| formula | case | method | remark | adsorption energy (negative if bound) [eV] |
|---|---|---|---|---|
| trisilylamine adsorbed on bare bixbyite In2O3(111) | undissociated, 0.56 molecules/nm² | HSE06-D3//r2SCAN+rVV10 | not checked against measurements; at best metastable, as a reacted form is lower in r2SCAN+rVV10 | -1.62 |